First-principles data

Crystal & Symmetry & System & Method & Result \\
\hline
orthorhombic Al1 As2 Ga2 P1 & Imm2 & -3% biaxial strain parallel to (010) & SevenNet-0 (machine-learned potential) & volume 21.9 Å³/atom \\
AlGaS2Se & Cm & - & r2SCAN meta-GGA & transverse speed of sound in a polycrystal 2.611 km/s; elastic Debye temperature 303.4 K \\
trigonal Al1 As2 Ga2 N1 & P3m1 & - & SevenNet-0 (machine-learned potential) & formation energy -0.21 eV/atom \\
tetragonal Mn1 P1 Sr1 Zn1 & P4/nmm & - & PET-OMat-S (machine-learned potential) & formation energy -0.56 eV/atom \\